Calculated properties

In the lab, Si2Te3 (hexagonal, P-31c) shows a density of 4.5 g/cm³. When Si2Te3 in P-31m is calculated with r2SCAN+D4, the density is 5.12 g/cm3, the energy above the convex hull of competing phases is 108 meV atom⁻¹ and the total DOS at the Fermi energy is 0.41 per eV per atom.

When PrEuPd4 in #216 is calculated with r²SCAN, the density is 10.15 g/cm3, the energy above the convex hull of competing phases is 12 meV atom⁻¹ and the total DOS at the Fermi energy is 0.71 per eV per atom.

We ran r²SCAN on cubic perovskite RbTaO3 and found that its density is 7.96 g/cm3, its energy above the convex hull of competing phases is 24 meV atom⁻¹ and its cohesion energy is 6.28 eV per atom.

We ran r²SCAN on SrLaN4 in #5 and found that its density is 5.23 g/cm3, its energy above the convex hull of competing phases is 23 meV atom⁻¹, its cohesion energy is 4.97 eV per atom and its total DOS at the Fermi energy is 0.48 per eV per atom.